DFT results

Formula & Symmetry & Case & Functional & Remark & Result \\
\hline
gaseous BaO & - & name: barium monoxide & CCSD(T)//ωB97X-D3(BJ) & not checked against measurements & vertical ionization energy 6.93 eV; adiabatic ionization energy 6.69 eV; vertical electron affinity 0.36 eV; adiabatic electron affinity 0.42 eV; anion vertical detachment energy 0.40 eV \\
an O vacancy holding two H in amorphous In-Ga-Zn oxide (In:Ga:Zn = 10:1:1) & - & mean over sites & HISS + transition-state theory with r2SCAN prefactors & a learned potential made the glass; not checked against measurements; in r2SCAN it would probably ionise first at some sites; a larger cell would probably lower r2SCAN's barrier at most sites & log10 of the lowest-barrier hop's rate per second (charge 0, from two H on metals to one H on metal and a hydroxyl, at 100 °C) -8.2; log10 of the lowest-barrier hop's rate per second (charge 0, from two H on metals to one H on metal and a hydroxyl, at 250 °C) -2.0; log10 of the lowest-barrier hop's rate per second (charge 0, from two H on metals to one H on metal and a hydroxyl, at 400 °C) 1.4 \\
hydroxyl-covered monoclinic HfO2(-111) with OH densities of 2.3 nm⁻² (terminal) and 2.3 nm⁻² (bridging) & - & adsorbed product of the step O-H* + Si(nPr)(OMe)3 → O-Si(nPr)(OMe)2* + MeOH, surface coverage 0.76 nm⁻² & r2SCAN on r2SCAN+rVV10 geometries & the product may have lower forms & shift of the vacuum level by the adsorbate (relative to the adsorbate-free surface) -0.37 eV \\
monoclinic Lu4C7 & P21/c & DFT-r2SCAN optimised structure, a0 < c0 < b0 & DFT-r2SCAN & its Fermi surface is small, so slight doping could change this greatly; it has a gap, or nearly one, in some functional, so may be no metal & mean Fermi velocity 4.25 ×10⁵ m/s \\
GaAs & - & substitutional N impurity at the As site, neutral point defects, number density 1·10²⁰ cm⁻³ & r2SCAN + T-matrix and Boltzmann transport & this method missed its lab check & lattice thermal conductivity at 200 K 46.3 W/(m K); lattice thermal conductivity at 400 K 23.9 W/(m K); lattice thermal conductivity at 600 K 16.0 W/(m K) \\
the gas-phase reaction Cu(hfac)2(py) → Cu(hfac)2 + pyridine & - & hfac: hexafluoroacetylacetonato, py: pyridine & PBE0-D3(BJ) & this method missed its lab check & bond dissociation enthalpy at 298 K 72.0 kJ/mol; reaction entropy at 298 K and 1 bar 155 J/(mol K) \\
(001) silicon with HfO2 over an interlayer of SiO2 & - & Si atom (bonded to 1 H at 1.73 Å and 4 Si at 2.33 to 2.52 Å; bonded to the added H; 7.4 Å into the Si from the Si/SiO2 interface at the channel's upper face) at interstitial H (charge -1; 7.4 Å into the Si from the Si/SiO2 interface at the channel's lower face) in a stack & PBEsol ΔSCF on HSE06 geometries & atoms' shifts narrowly missed their lab check; one small model of the interface; the frozen core made Si's shifts 12% too large in test molecules & core-level Si 2p binding-energy shift (relative to the mean line inside the Si without the defect) -0.38 eV; initial-state part of the Si 2p shift (relative to the mean line inside the Si without the defect) -0.39 eV; final-state (screening) part of the Si 2p shift (relative to the mean line inside the Si without the defect) 0.01 eV \\
cubic Ge & Fd-3m & [211] tensile deformation with full transverse and shear relaxation & DFT-r2SCAN & - & shortest Ge-Ge distance (among the unstrained crystal's neighbours, at the highest stress) 2.47 Å; longest Ge-Ge distance (among the unstrained crystal's neighbours, at the highest stress) 2.83 Å \\
hydrogen interstitial (H_i) in a-In-Ga-Zn-O with In:Ga:Zn = 4:2:3 & - & mean over 5 sites in a 1 In + 1 Zn environment & DFT-HSE06 & a learned potential made the glass; probably too shallow; leaves out levels buried in the valence band & filled Kohn-Sham level of H relative to the conduction band minimum (charge -1) -1.77 eV \\
IrF6(ads) on Zn-precovered Ir(111) with an Zn areal density of 15.5 × 10^14 cm⁻² & - & surface cell area 1.03 nm² & rev-vdW-DF2 & - & net Bader charge on the adsorbate -2.07 e; work function change on adsorption 1.72 eV; highest harmonic wavenumber of the adsorbate 611 cm-1 \\
unsupported (100) nanosheet comprising 6 cationic layers of m-Hf0.5Zr0.5O2 (P21/c) & - & Hf and Zr ordered on alternate planes, 2 peroxide-forming O added to each side of the 27 Å² slab cell & r2SCAN+rVV10 & not checked against measurements & spacing between cation layers 1 and 2 (counted from the surface, mean of both faces) 2.306 Å; spacing between cation layers 2 and 3 (counted from the surface, mean of both faces) 2.793 Å; spacing between cation layers 3 and 4 (counted from the surface, mean of both faces) 2.256 Å \\
methylated amorphous SiO2 with 2.8 Si-CH3/nm² and 1.4 OH/nm² (model of SiOCH) & - & reaction O-H* + Si(OH)(OtBu)3 → O-Si(OtBu)3* + H2O (Si(OH)(OtBu)3 = tris(tert-butoxy)(hydroxy)silane), 1.45 nm² supercell & ωB97M-V//r2SCAN+rVV10 & r2SCAN+rVV10 missed its lab check on barriers; one patch of a glass that a learned potential made; the slab may have a lower form & activation barrier (from the adsorbed state) 1.65 eV; transition-state energy (relative to the separated reactants) 0.50 eV \\
clean Si0.75Ge0.25(001)-2×1, strained to the lattice of Si (−1.0%) & - & reaction GeH4(g) → GeH3* + H* (dissociative adsorption) at the two atoms of one dimer (bare Ge and bare Ge), 2.36 nm² cell & r2SCAN+rVV10 & one random arrangement of the alloy & zero-point correction to the activation barrier (from the adsorbed state) -0.05 eV; zero-point correction to the transition-state energy (relative to the separated reactants) -0.02 eV; zero-point correction to the adsorption energy before reaction 0.02 eV; zero-point correction to the reaction energy (from the separated reactants to the product) 0.04 eV \\
polar o-HfO2 with 3.12% of the cations replaced by Pb and 1.56% of the O sites left vacant as compensation & - & zero stress, one Hf31PbO63 SQS supercell, coherent switching, oxygen moving across the cation planes, Pbcm pathway & DFT (LDA) & not checked against measurements & switching barrier 156.6 meV per formula unit; energy of the reversed state relative to the start, with the dopants left in place 0.0 meV per formula unit; spontaneous polarization (half the charge switched along c) 65.7 μC/cm² \\
the gas-phase dissociative ionization e⁻ + SiF3(OH) → SiF2(OH)⁺ + F + 2 e⁻ & - & - & ωB97M-V//ωB97X-D3(BJ) & not checked against measurements & thermochemical threshold energy at 0 K 15.15 eV \\
H-passivated GaN(0001), except at the reaction site & - & reaction OH* + H* → O* + H2(g) (elimination from an adsorbed fragment; the group's H leaves with the other site's H) at two neighbouring top atoms (Ga-OH and Ga-H), 75% H coverage of the top-layer atoms, lateral cell area 1.05 nm² & r2SCAN+rVV10 & the surface rearranged as it relaxed & H-H distance at the transition state (a bond that the reaction forms) 0.82 Å; O-H distance at the transition state (a bond that the reaction breaks) 1.68 Å; Ga-H distance at the transition state (a bond that the reaction breaks) 1.94 Å; lower bound on the transition state's imaginary frequency 470 cm-1 \\
amorphous Al2O3 on amorphous SiO2 & - & Al atom (bonded to 4 O at 1.75 to 1.80 Å; 2.4 Å from the defect's centre; 4.2 Å into the amorphous Al2O3 from the interface) at an O vacancy (charge +2; 4.4 Å into the amorphous Al2O3 from the interface) in a stack & HSE06 ΔSCF & atoms' shifts narrowly missed their lab check; one small model of the interface; includes a wider rearrangement of the stack; the frozen core made Al's shifts 12% off in test molecules; not converged with the cell's size & core-level Al 2p binding-energy shift (relative to the mean line inside the amorphous Al2O3 without the defect) 1.53 eV \\
polar orthorhombic (Pca21) Hf0.5Zr0.5O2 with Ga on 9.38% of the cation sites and V on 9.38% of the cation sites & - & stress-free, one quasi-random Hf13Zr13Ga3V3O64 cell & r2SCAN+rVV10 & not checked against measurements & mean optical permittivity 5.13 \\
a single Ir adatom on bare NiSi(010), in the setting Pnma, whose b is the shortest axis & - & - & transition-state theory on rev-vdW-DF2 with r2SCAN+rVV10's prefactor & the same calculation in r2SCAN+rVV10 missed its lab check on barriers; the adatom is metastable, as it's lower once it enters or rearranges the surface; probably depends on the cell's size; the thin slab distorts; the surface is metastable, as it has a lower form & rate per path of hopping in the easiest direction (25 °C) 2e-15 s⁻¹; rate per path of hopping in the easiest direction (100 °C) 6e-10 s⁻¹; rate per path of hopping in the easiest direction (250 °C) 0.0011 s⁻¹; rate per path of hopping in the easiest direction (400 °C) 3.1 s⁻¹ \\
additional Al atom in phosphosilicate glass (PSG) containing one P atom for every eight Si atoms & - & q = +1, midgap Fermi level, mean over the most stable site in each supercell & HSE06 on r2SCAN geometries & not checked against measurements; the glass is a bond-switching model & solution energy (against a free Al atom) -5.25 eV \\
gaseous AgCl(PMe3)⁻ & - & doublet, anion of: chloro(trimethylphosphine)silver & ωB97X-D3(BJ) & the ion is at best metastable & zero-point energy 3.128 eV \\
hydroxylated MgO(111), with 13.1 bridging OH per nm² & - & band of the O-H stretch of OH bonded to three Mg (12 modes per cell), cell area 0.9 nm² & rev-vdW-DF2 & such values missed their lab check in r2SCAN+rVV10 & harmonic wavenumber (intensity-weighted mean) 3781 cm-1 \\
interstitial O in amorphous InGaZnO4 & - & at a site where it rests at charge 0 as a peroxide ion, with O bonded to Zn at 1.94 Å, In at 2.19 Å, and O bonded to In at 2.16 Å, In at 2.20 Å, In at 2.30 Å & DFT-r2SCAN & a learned potential made the glass; not checked against measurements, and a related check on crystals missed; a single hole may be bound too weakly; one site in one model & transition level below conduction band (0/-1) 0.46 eV; transition level below conduction band (-1/-2) 0.72 eV; transition level above valence band (0/-1) 0.97 eV; transition level above valence band (-1/-2) 0.72 eV \\
bare W(110) & - & methoxo(methyl)bis(methylcyclopentadienyl)hafnium adsorbed on a full inhibitor layer of trimethoxy(propyl)silane (bound by Si(nPr)(OMe)3 → SiC5H13O2* + CH2O* + ½ H2; 2.0 per nm²), less one molecule per cell,, 1.48 nm² cell & transition-state theory on optB88-vdW//r2SCAN+rVV10 & not checked against measurements; the reference layer relaxed to a lower form; with estimated vibrations & Arrhenius activation energy of molecular desorption (250 °C) 1.78 eV; log10 of the rate constant of molecular desorption in s⁻¹ (150 °C) 0.9; log10 of the rate constant of molecular desorption in s⁻¹ (250 °C) 5.0; log10 of the rate constant of molecular desorption in s⁻¹ (350 °C) 7.7 \\